We ran r²SCAN on the neutral V_Ba defect in barium aluminate in Ama2, #40 (simulation box of 42 atoms) and found that its net spin moment of the cell is 2 μB and its largest spin moment on one atom is 0.277 μB.
We ran HSE06 on Zr6V5BiC2 in R3m, #160 (intermediate pair configuration) (remark: doubtful: the cells may differ in a second way, such as a distortion that only some of them made, so their differences needn't come from the stated change) and found that its density of states within about 0.4 eV of the Fermi level is 0.675 states/eV per atom.
When Nb2RhCo in P4/mmm, #123 is calculated with PET-OMat-S (machine-learned potential), the bulk modulus is 198 GPa.
We ran r²SCAN+D3(BJ) on a neutral O vacancy in HgO in C2/c (36-atom cell, Hg-rich) and found that its defect formation energy is 0.47 eV.
We ran HSE06 on the (110) surface of Hf2Pt2InSb in I-42d, #122 (slab thickness = 8.9 Å) (remark: doubtful: it includes the strain energy of another functional's geometry) and found that its surface energy is 1.92 J/m2.
We ran r²SCAN+SOC on Ca2Pt2Sn in Immm, #71 and found that its density of states within about 0.2 eV of the Fermi level is 0.481 states/eV per atom.
When the Sb_Ta defect in TaNbSi3C5 in P3m1, #156 (1 out of 4) is calculated with OFR2, the density of states within about 0.4 eV of the Fermi level is 0.310 states/eV per atom.
We ran r²SCAN-L on ordered Sn0.125Ge0.25Si0.625 in P-42m, #111 and found that its energy of formation is 0.08 eV/atom.
When a sheet of TaMn2S6 in C2/m (1 layer) is calculated with HSE06, the theoretical band gap is 0.00 eV.
When ZnAlAsSe in R3m, #160 is calculated with MACE-MPA-0 (machine-learned potential), the energy of formation is -0.60 eV/atom.
When LaPtAuAl5 in Imm2, #44 is calculated with PET-OMat-S (machine-learned potential) (remark: without LO-TO splitting), the top optical phonon is 427 cm-1.
We ran r²SCAN on the Li_Zn defect in Mg2ZnO3 in P4_2/mmc, #131 (1 out of 4) and found that its lattice constant a is 5.551 Å, its lattice constant c is 5.578 Å, its mean distance from the doped site to its 4 nearest neighbours is 2.010 Å and its change in volume per atom is -0.899 %.
We ran HSE06 on the (101) surface of Hf4FeSi in P4/mcc, #124 (slab thickness = 8.2 Å) (remark: doubtful: it includes the strain energy of another functional's geometry) and found that its surface energy is 2.04 J/m2.
When the neutral Mn_Fe defect (site 2 of 3) in MnFe3B4 in Pmm2, #25 (simulation box of 32 atoms) is calculated with GGA-PBEsol, the density of states within about 0.4 eV of the Fermi level is 0.676 states/eV per atom, the spin polarisation near the Fermi level is -32.40 %, the net spin moment of the cell is 21.15 μB and the largest spin moment on one atom is 1.572 μB.
When the Bi_P defect in tantalum phosphide in I4_1md, #109 (1 out of 18) is calculated with rMS-RPBEl (remark: doubtful: it includes the strain energy of another functional's geometry), the substitution energy is 4.24 eV.
When the (010) surface of wolframite indium niobate (slab thickness = 5.8 Å) is calculated with r²SCAN+SOC, the electron affinity is 3.92 eV.
When Ti2NbSb in P4/mmm, #123 is calculated with r²SCAN+SOC, the volume is 18.1 Å³/atom.
We ran HSE06 on the (100) surface of NiAgCu2 in I4/mmm (3.7 Å film) (remark: doubtful) and found that its work function is 4.38 eV.
We ran SCAN+rVV10 on magnesium tetraphosphide in P2_1/c, #14 and found that its theoretical band gap is 0.78 eV.
We ran r²SCAN+D4 on the neutral V_P defect in KBPO4F in Cc, #9 (simulation box of 48 atoms) and found that its net spin moment of the cell is 1 μB and its largest spin moment on one atom is 0.639 μB.
We ran r²SCAN on the (110) surface of TiVZn4 in P4/mmm (9.6 Å film) (remark: doubtful: the cell isn't fully relaxed) and found that its surface energy is 1.35 J/m2.
We ran rev-vdW-DF2 on NbTe2Se in Pm, #6 and found that its energy of formation is -0.42 eV/atom.
When the neutral V_La defect in LaBiO3 in P2_1/c, #14 (simulation box of 40 atoms) is calculated with GGA-PBEsol, the net spin moment of the cell is 1 μB and the largest spin moment on one atom is 0.196 μB.
In the lab, CoS (P63/mmc) shows a work function of 4.21 eV (powder, UPS). We ran LDA on the (10-10) surface of hexagonal cobalt(II) sulfide (slab thickness = 8.6 Å) and found that its work function is 5.48 eV.